Simulation summary

Sc at the Σ3 (111)[1-10] symmetric tilt grain boundary in bcc Mo, 1.45 solute atoms per nm² by RPBE (remark: the same calculation in r2SCAN missed its lab check) => minimum segregation energy over all sites, relative to the most stable bulk Mo site (negative if bound) -0.41 eV
fourth transition state in the aqueous cleavage of the Si-O bond of Si(OH)2F-OSiH3 (a cluster model of SiO2) by acid hydrolysis with H3O⁺, 6 further explicit waters, etchant at 1 mol/L, associative path; at this point: Si-O breaks by ωB97M-V/SMD//B3LYP-D4 => Wiberg bond index of the Si–O bond to the leaving group 0.21, IAO charge on the central Si atom 1.96 e, IAO charge on the leaving O -0.87 e
monoclinic ZrO2 (P21/c), vacancy of O next to a vacancy of Zr, charge -3, spin 1/2, on the O site with 3 Zr at a mean 2.09 Å, about C1 symmetry, nucleus: Zr with 7 O at 2.06 to 2.28 Å, 3.39 Å from the atom with the most spin by r2SCAN on HSE06 geometries (remark: hardly checked against measurements for such a metal; the orbital term is left out, and may be large; the isotropic part lacks core polarization; in a test radical the isotropic part was over 25% off the all-electron value) => anisotropic component (A∥ − A<sub>iso</sub>)/2 of the ⁹¹Zr hyperfine tensor 0.57 MHz
gaseous SeH(NCO)⁻, doublet, anion of: hydrido(isocyanato)selenium by ωB97X-D3(BJ) => Se–H distance 1.460 Å, Se–N distance 2.576 Å, angle between the Se–H and Se–N bonds 79 deg
HF on the clean W-terminated WC(0001) surface, coverage 1.14 per nm², intact by vdW-DF2 (remark: the same calculation in r2SCAN+rVV10 missed its lab check) => adsorption energy (negative if bound) -0.25 eV
ZnInGaO4 (R3m), Au on In's site, ordered model, charge +2, no free-carrier scattering, 1e20 defects/cm³ by PBEsol (partly with r2SCAN force constants) + T-matrix and Boltzmann transport (remark: the same calculation in r2SCAN missed its lab check on dopants that give free carriers; the defect's scattering is probably a little low; the change in the bonds probably reaches beyond the atoms calculated; the real, disordered material conducts heat much less well) => κ<sub>L</sub> (⊥ c, 300 K) 21.2 W/(m K), phonon thermal conductivity parallel to the c-axis at T = 300 K 16.3 W/(m K)
trigonal silicon dioxide (P3<sub>1</sub>21), α-quartz structure, in tension along [10-11], other stresses relaxed by r²SCAN (remark: the indices depend on the axes' setting, which may be turned 180° about c from the usual one) => bond distance r_Si–O (bond with the largest elongation, ε<sub>tensile</sub> = 0%) 1.613 Å, bond distance r_Si–O (bond with the largest elongation, ε<sub>tensile</sub> = 1%) 1.614 Å, bond distance r_Si–O (bond with the largest elongation, ε<sub>tensile</sub> = 2.5%) 1.615 Å, bond distance r_Si–O (bond with the largest elongation, ε<sub>tensile</sub> = 5%) 1.619 Å, bond distance r_Si–O (bond with the largest elongation, ε<sub>tensile</sub> = 7.5%) 1.624 Å, bond distance r_Si–O (bond with the largest elongation, ε<sub>tensile</sub> = 8.8%) 1.629 Å
monoclinic hafnium dioxide (P2<sub>1</sub>/c), vacancy-F pair (V<sub>O</sub>–F<sub>O</sub>), on the O site with 4 Hf neighbours at a mean 2.20 Å and the O site with 3 Hf neighbours at a mean 2.08 Å, net spin 1 μB at charge +2 and 0 μB at charge +1, in a metastable form at charge +2 by HISS (remark: the pair isn't bound at some charges; the host also self-traps holes; such values missed their lab check) => vertical emission energy for radiative capture of a hole by the defect in charge state +1 2.98 eV, E<sub>opt</sub> (vertical), hole photoionization to the valence band from charge +2 5.10 eV
gaseous Co(OMe)2, name: dimethoxocobalt by ωB97X-D3(BJ) => zero-point energy correction 2.249 eV
interstitial O in a non-crystalline In-Ga-Zn mixed oxide (In:Ga:Zn = 2:1:1 by moles of metal), at a site where it rests at charge 0 as a peroxide ion, with O bonded to Zn at 2.06 Å, In at 2.18 Å, In at 2.40 Å, and O bonded to In at 2.16 Å, In at 2.19 Å, Zn at 2.28 Å by r²SCAN (remark: a learned potential made the glass; not checked against measurements, and a related check on crystals missed; one site in one model) => E(0/2-) - E<sub>VBM</sub> 0.34 eV
bare Co(0001) surface, HfCl4 adsorbed on a full inhibitor layer of butanethiol (bound by BuSH → C4H9S* + ½ H2; 6.1 per nm²), 1.47 nm² cell, gas at 10 Pa by transition-state theory on rev-vdW-DF2//r2SCAN+rVV10 (remark: not checked against measurements; with estimated vibrations) => log10 of the equilibrium fractional coverage by the intact molecule at 250 °C, ignoring reactions -11.0
clean TiO<sub>2</sub>(110) (rutile), reaction Ti* + 4 Hhfac(g) → Ti vacancy holding 4 H + Ti(hfac)4(g) at a top Ti atom (originally bonded to 5 O), 1.15 nm² cell by rev-vdW-DF2//r2SCAN+rVV10 (remark: r2SCAN+rVV10 missed its lab check on which materials etch; sensitive to the slab's thickness) => overall reaction energy, normalised to the number of atoms removed -1.43 eV